Computed values

At the r2SCAN level, an O atom (bonded to 2 In and 1 Zn; 3.62 Å from the defect) at an O vacancy (charge 0; the missing O was bonded to 3 In and 1 Ga; nearest metals Ga at 1.8 Å, In at 2.0 Å, In at 2.3 Å, In at 2.6 Å and Ga at 3.6 Å) in amorphous InGaZnO4 (remark: such values missed their lab check; a learned potential made the glass; it may ionize in a larger cell) shows a C_Q(¹⁷O) of 3.89 MHz and a quadrupolar asymmetry parameter ηQ of 0.66.
At the LAK on r2SCAN geometries level, an O atom (neighbours Ga at 1.81 Å (which has 4 O), Zn at 1.88 Å (4 O), Zn at 1.91 Å (4 O); 2.96 Å from the defect) at an O vacancy (charge +2; the missing O was bonded to 1 Ga and 3 Zn; nearest metals Zn at 2.0 Å, Zn at 2.5 Å, Zn at 2.7 Å, Ga at 2.8 Å and Ga at 3.1 Å) in amorphous In-Ga-Zn oxide (In:Ga:Zn = 1:3:6) (remark: such values missed their lab check; a learned potential made the glass; includes a lasting rearrangement of the glass; the sign means little, as η is near 1) shows a C_Q(¹⁷O) of 3.97 MHz and a quadrupolar asymmetry parameter ηQ of 0.99.
According to HSE06 on r2SCAN geometries, an O atom (bonded to 1 In and 2 Ga at 1.86 to 2.05 Å) in a-InGaO (In:Ga = 1:5) (quenched, defect-free, sample ID 1) (remark: such values missed their lab check; a learned potential made the glass) has a C_Q(¹⁷O) of 5.76 MHz.
According to r2SCAN, an O atom (bonded to 1 In and 2 Ga; 2.45 Å from the defect) at an O vacancy holding one H (charge -1; as H on metal; the missing O was bonded to 2 In and 1 Ga; nearest metals Ga at 1.8 Å, In at 1.8 Å, In at 2.0 Å, Ga at 3.2 Å and Ga at 3.2 Å) in amorphous phase of In-Ga-Zn-O with 1:3:2 cation stoichiometry (remark: such values missed their lab check; a learned potential made the glass; it may ionize in a larger cell; metals trap two of the electrons, and in HSE06 such forms are almost never as stable as charge +1) has a C_Q(¹⁷O) of 5.67 MHz and a quadrupolar asymmetry parameter ηQ of 0.48.